{"formula": "TiSi", "sg": "Pnma", "case": "S bound to the Ti vacancy, S coordination: 1 Si + 4 Ti, off-lattice host Si", "xc": "PBEsol on rescaled r²SCAN geometries", "remark": "not checked against measurements", "binding energy of interstitial S to the vacancy (positive if they attract, without zero-point energy) [eV]": 2.98, "binding energy of interstitial S to the vacancy (positive if they attract, with zero-point energy from r2SCAN) [eV]": 2.99}
{"formula": "Mo3Si", "sg": "Pm-3n", "case": "S trapped at a vacancy of Mo, S next to 6 Mo and 3 Si", "xc": "RPBE on rescaled r²SCAN geometries", "remark": "not checked against measurements", "binding energy of interstitial S to the vacancy (positive if they attract, without zero-point energy) [eV]": 5.40, "binding energy of interstitial S to the vacancy (positive if they attract, with zero-point energy from r2SCAN) [eV]": 5.42}
{"formula": "IrSi", "sg": "Pnma", "case": "S bound to the Si vacancy, S coordination: 6 Ir + 2 Si", "xc": "PBEsol on rescaled r²SCAN geometries", "remark": "not checked against measurements", "binding energy of interstitial S to the vacancy (positive if they attract, without zero-point energy) [eV]": 4.60, "binding energy of interstitial S to the vacancy (positive if they attract, with zero-point energy from r2SCAN) [eV]": 4.63}
{"formula": "Al3Nb", "sg": "I4/mmm", "case": "S bound to the Al vacancy, lowest-energy Al site, S coordinated by 4 Nb and 8 Al", "xc": "r²SCAN", "remark": "not checked against measurements", "binding energy of interstitial S to the vacancy (positive if they attract, without zero-point energy) [eV]": 4.45, "binding energy of interstitial S to the vacancy (positive if they attract, with zero-point energy) [eV]": 4.49}
{"formula": "Ta", "sg": "Im-3m", "case": "S trapped at a vacancy, S next to 5 Ta", "xc": "PBEsol on rescaled r²SCAN geometries", "remark": "not checked against measurements", "binding energy of interstitial S to the vacancy (positive if they attract, without zero-point energy) [eV]": 2.92, "binding energy of interstitial S to the vacancy (positive if they attract, with zero-point energy from r2SCAN) [eV]": 2.96}